First-principles data

Compound & Space group & Case & Theory & Remark & Valence band maximum below the vacuum level [eV] \\
\hline
Ba$_{2}$Ru$_{7}$O$_{18}$ & P$\bar{1}$ & (001) surface, O termination above Ru, from the bulk band edges & r2SCAN & - & 5.4 \\
huntite CaMg$_{3}$(CO$_{3}$)$_{4}$ & - & (10$\bar{1}$1) surface, O termination above O and Mg, from the bulk band edges & r2SCAN & - & 7.2 \\
Ag2HgSnTe2Se2 & C2 & (100) surface, ending in half a plane of Ag over Te, from the bulk band edges & HSE06 & - & 5.2 \\
iridarsenite (iridium diarsenide) & - & (001) surface, As termination above As and Ir, from the bulk band edges & r2SCAN & - & 5.3 \\
dicalcium cuprate (Ca$_{2}$CuO$_{3}$) & Immm & (001) surface, O termination above Ca, from the bulk band edges & HSE06 & - & 4.5 \\
BaMn$_{2}$F$_{6}$ & P$\bar{3}$1m & (10$\bar{1}$1) surface, F termination above F and Mn, from the bulk band edges & r2SCAN+U & - & 5.6 \\
Ba$_{2}$CaSeO$_{6}$ & Fm$\bar{3}$m & (100) surface, CaSeO$_{4}$ termination above O, from the bulk band edges & HSE06 & - & 6.5 \\
barium zinc pyrophosphate (BaZnP$_{2}$O$_{7}$) & P$\bar{1}$ & (100) surface, O termination above O and BaZnO, from the bulk band edges & HSE06 & - & 8.1 \\
MgSe$_{2}$ & Pnnm & (010) surface, Se termination above Mg, from the bulk band edges & r2SCAN & - & 5.5 \\
PtAs2 & Pa-3 & (100) surface, ending in As over Pt, from the bulk band edges & r2SCAN & - & 5.4 \\
AlPSe4 & P-42c & (001) surface, ending in 2 Se over AlP, from the bulk band edges & HSE06 & - & 6.2 \\
Ag$_{2}$InGaSe$_{4}$ & I$\bar{4}$ & (110) surface, AgGaSe$_{2}$ termination above Se, from the bulk band edges & HSE06 & - & 6.0 \\
Cu$_{3}$PSe$_{2}$S$_{2}$ & Pmn2$_{1}$ & (110) surface, Cu termination above Se, from the bulk band edges & HSE06 & - & 5.3 \\
LaAsTe & Pnma & (101) surface, LaTe termination above Te, from the bulk band edges & HSE06 & - & 4.2 \\
Zn$_{2}$(BO$_{3}$)(OH) & P2$_{1}$ & (10$\bar{1}$) surface, OH termination above Zn, from the bulk band edges & r2SCAN & - & 5.7 \\
orthorhombic thulium orthoferrite & - & (100) surface, 2 O termination above Tm, from the bulk band edges & HSE06 & 4f levels left out & 6.9 \\
BaZrSi2O7 & P21/c & (100) surface, ending in O over O and Si, from the bulk band edges & r2SCAN & - & 7.3 \\
Cu2MgSiTe4 & I-42m & (101) facet, top layer half a layer of Mg, then Te, from the bulk band edges & HSE06 & - & 5.6 \\
Y$_{3}$In$_{5}$S$_{12}$ & P2$_{1}$/m & (001) surface, S termination above InS, from the bulk band edges & HSE06 & - & 7.1 \\
ordered Mg$_{0.25}$Hg$_{0.75}$Te & P$\bar{4}$3m & (110) surface, MgHgTe$_{2}$ termination above Hg$_{2}$Te$_{2}$, from the bulk band edges & HSE06 & - & 5.5 \\
PtB2S4O16 & P-1 & (-111) surface, ending in O over BO, from the bulk band edges & HSE06 & - & 8.3 \\
In$_{2}$AlN$_{3}$ & Cmc2$_{1}$ & (310) surface, N termination above In, from the bulk band edges & HSE06 & - & 6.0 \\
ordered SrSe$_{0.2}$S$_{0.8}$ & C2/m & (010) surface, Sr$_{5}$SeS$_{4}$ termination above Sr$_{5}$SeS$_{4}$, from the bulk band edges & r2SCAN+rVV10 & - & 4.9 \\
ordered SrSe$_{0.25}$S$_{0.75}$ & C2/m & (31$\bar{1}$) surface, Sr$_{4}$SeS$_{3}$ termination above Sr$_{4}$SeS$_{3}$, from the bulk band edges & HSE06 & - & 5.1 \\